Simulation summary

According to r2SCAN, interstitial Cl in HfSiO4 (I41/amd) (remark: the spin is unsure; a lower state may be missing; this charge state isn't settled) has a m_loc(Cl), q = +4, PAW-sphere projection of 0.28 Bohr magnetons and a m_loc(Cl), q = 0, PAW-sphere projection of 0.30 Bohr magnetons. At the r2SCAN+rVV10 level, an O vacancy near the interface of amorphous HfO2 on amorphous InGaZn4O7 (0.9 Å into the amorphous InGaZn4O7 from interface 2, total charge 0, reaction: the O vacancy + H2 → 2 H on its cations) (remark: one path at one site in one model; not checked against measurements) shows an initial-state energy relative to the isolated neutral site and gas-phase H2 of 0.53 eV and an E_FS relative to neutral site + H2(g) of 0.19 eV.